Simulation summary

Within r²SCAN+rVV10, monolayer GeSe (SnS type) (ε_xx = ε_yy = -2%, geometry optimized from a polar structure) (remark: not checked against measurements) is found to have a shortest Ge-Se bond distance (Ge coordination number 5) of 2.53 Å and a longest Ge-Se distance for 5-coordinate Ge of 3.34 Å.